DFT results

wurtzite AlN, substitutional gold impurity at the aluminum site, charge -1, spin 1/2, about C3v symmetry, nucleus: Au with 4 N at 2.15 to 2.20 Å, part of the defect and with the most spin | PBEsol on HSE06 geometries (remark: transition-metal guests' couplings missed their lab check; the orbital term is left out, and may be large) | isotropic hyperfine parameter a for ¹⁹⁷Au: -50.6 MHz | b(¹⁹⁷Au) (A∥ = A_iso + 2b): 23.1 MHz